Computed values

- BaPtS6Te (P-31c, #163): DFT-LDA (remark: doubtful: it includes the strain energy of another functional's geometry) configurational energy (P312 ordering taken as zero) 0.318 meV atom⁻¹